DFT results

We ran ωB97M-V/SMD//B3LYP-D4 on Si–Si acid hydrolysis of Si(SiH3)(OH)2-SiH3 (silicon cluster model, aqueous, with H3O⁺) (adduct-free direct pathway, 1 M etchant, 3 added explicit waters) (remark: this method missed its lab check; probably too high, as the hydronium must stay beside the bond) and found that its electronic energy ΔE of the prereaction complex referenced to the free reactants is -34.2 kJ mol⁻¹, its electronic energy of the transition state relative to the separated reactants (Si-O forms, Si-Si breaks and 3 H transfers) is 69.4 kJ/mol and its electronic energy ΔE of the product complex referenced to the free reactants is -133.0 kJ mol⁻¹.
When a Ga atom (bonded to 4 O; 3.62 Å from the defect) at interstitial H (charge -1; as H on metal; nearest metals Ga at 1.5 Å, Zn at 2.7 Å, Ga at 2.8 Å, Ga at 3.0 Å and In at 3.0 Å) in underdense amorphous InGaZnO4 of density 5.24 g/cm³ is calculated with DFT (r2SCAN) (remark: such values missed their lab check; a learned potential made the glass; usually not the lowest form at this charge), the ⁷¹Ga quadrupole coupling C_Q (eQV_zz/h) is 20.2 MHz and the asymmetry parameter of the nuclear quadrupole interaction is 0.43.
When Mo/Al(110) (single adatom) is calculated with transition-state theory on RPBE with r²SCAN+rVV10's prefactor (remark: the same calculation in r2SCAN+rVV10 missed its lab check on barriers; the adatom is metastable, as it's lower once it enters or rearranges the surface), the rate constant k_hop(25 °C) per path, second easiest direction is 2.6e-18 s⁻¹, the rate constant k_hop(100 °C) per path, second easiest direction is 3.1e-12 s⁻¹, the rate constant k_hop(250 °C) per path, second easiest direction is 2.7e-05 s⁻¹ and the rate constant k_hop(400 °C) per path, second easiest direction is 0.19 s⁻¹.
We ran PBEsol ΔSCF on r²SCAN+rVV10 geometries on a surface Ru atom (bonded to 6 Al and 4 Ru, and to C of the adsorbate; 0.1 Å above the adsorbate-free surface's top heavy atom; one of 2 alike) beside reacted Cr(CO)6 (split into C5CrO5 (on Al and Ru) and CO (on Al and Ru)) on clean RuAl(110) (θ = 1.00 nm⁻²) (remark: its lab check passed, but had no case like this; its calibration, in a metal, may not carry over; other products may be lower) and found that its Ru 3d5/2 core-electron binding energy (CEBE) from E_F on a scale anchored to one measured line is 278.72 eV.
When the Ge_Sn defect in cassiterite (tin dioxide) is calculated with DD-RSH-CAM (remark: the host's gap may be too wide), the (1+/0) level relative to the valence band maximum is 1.39 eV and the donor ionization energy (1+/0) is 2.75 eV.
When Ba-alloyed SrHfO3 perovskite with 2 Ba on the Sr sublattice per 8 formula units (1 SQS cell, unstressed, sp. gr. P21/m, a_pc ≤ b_pc ≤ c_pc) is calculated with PBEsol on r²SCAN+rVV10 geometries (remark: not checked against measurements), the average Born effective charge of Hf along the a axis is 5.76 e, the mean Hf BEC along b is 5.73 e, the average c-axis Born charge of hafnium is 5.78 e, the average Born effective charge of O along the a axis is -2.76 e, the mean O BEC along b is -2.76 e and the average c-axis Born charge of oxygen is -2.81 e.
When the intrinsic I_1 fault on the (0001) plane in AlN (aluminum nitride) (No. 186) (electron concentration 2×10²⁰ cm⁻³) is calculated with DFT (r2SCAN) (remark: not checked against measurements), the planar fault energy is 93.4 mJ/m².
When the (C_i + S_Si) complex in Si (silicon) (charge +1, spin 1/2, about Cs symmetry, nucleus: Si with 4 Si at 2.34 to 2.36 Å, 3.37 Å from the atom with the most spin, mean of 2 alike) is calculated with DD-PBE0 on HSE06 geometries (remark: the isotropic part lacks core polarization), the isotropic HFCC of ²⁹Si is -14.1 MHz and the ²⁹Si anisotropic HFCC A_aniso (A∥ = A_iso + 2A_aniso) is -4.86 MHz.
We ran harmonic transition-state theory on RPBE//rev-vdW-DF2 on the reaction SiCl* → Cl* + Si* on Si-terminated TiSi(210) (axes b < c < a) and found that its log10(k_f/s⁻¹) at 200 °C is 11.2, its log10(k_f/s⁻¹) at 300 °C is 11.5, its log10(k_f/s⁻¹) at 400 °C is 11.7 and its log10 of the reverse reaction rate per site in s⁻¹ at unit coverages and 300 °C is 8.1.
We ran transition-state theory on ωB97M-V//r²SCAN+rVV10 on tricarbonyl(cycloheptatriene)molybdenum adsorbed on a full inhibitor layer of acetic acid (bound by AcOH + NH2* → C2H3O2* + NH3; 4.3 per nm²) on amorphous Si3N4, surface groups: 4.3 NH2/nm² + 4.3 NH/nm² (A = 1.16 nm² per cell) (remark: not checked against measurements; one patch of a glass that a learned potential made; the slab has a lower form; with estimated vibrations) and found that its Arrhenius E_a for molecular desorption at 250 °C is 0.85 eV, its log10 of the rate constant for non-dissociative desorption in s⁻¹ at 150 °C is 7.8, its log10 of the rate constant for non-dissociative desorption in s⁻¹ at 250 °C is 9.8 and its log10 of the rate constant for non-dissociative desorption in s⁻¹ at 350 °C is 11.1.
We ran rev-vdW-DF2 on Br atom transfer from adsorbed AlBrI to the Al-terminated Al3Ti(110) surface, leaving AlI* and found that its TS Al···Br distance (bond cleavage) is 3.20 Å, its imaginary frequency of the transition state (magnitude, rigid slab) is 48 cm^-1, its net atomic Bader charges summed over the adsorbate in the transition state is -0.92 e and its zero-point energy correction to the forward activation energy is -0.01 eV.
When the reaction Cu(hfac)2(g) + 4 AlH3(N(CH3)3)(g) → CuAl2(s) + 2 AlH2(hfac)(g) + 4 N(CH3)3(g) + 4 H2(g) (hfac: hexafluoroacetylacetonate) is calculated with ωB97M-V with measured sublimation enthalpies and rev-vdW-DF2's formation energy of the solid (remark: this method missed its lab check), the Δ_rH(298 K) is -2.87 eV.